Calculations on SrGa12O19 (space group P63mc) with Boltzmann equation in r²SCAN yield a wave-like tunneling fraction of the lattice thermal conductivity at 300 K from the Boltzmann transport equation with r2SCAN of 36.83 % and a r2SCAN BTE mode-averaged phonon linewidth normalized by frequency at 300 K of 4.73 %.
With r²SCAN+rVV10, we obtain for monoclinic HN3 (space group Cc, No. 9) a V/N of 11 Å³/atom.